Crystal & System & Method & Remark & Electron-impact ionisation rate coefficient for Maxwellian electrons at kT = 2 eV [m³/s] & Electron-impact ionisation rate coefficient for Maxwellian electrons at kT = 3 eV [m³/s] & Electron-impact ionisation rate coefficient for Maxwellian electrons at kT = 5 eV [m³/s] & Electron-impact ionisation rate coefficient for Maxwellian electrons at kT = 10 eV [m³/s] \\
\hline
gaseous F3NO & name: trifluoramine oxide & binary-encounter-Bethe (BEB) theory on G0W0 levels//ωB97X-D3(BJ) & not checked against measurements & 1.3e-17 & 2.4e-16 & 2.9e-15 & 2.5e-14 \\